DFT (r2SCAN) predicts that AlBO₃ in P2₁/c has a shear modulus of 173 GPa and a Young's modulus of 421 GPa.